Calculated properties

r2SCAN run on orthorhombic Nb2Ge (space group Pnma) finished: heat of formation = -0.51 eV per atom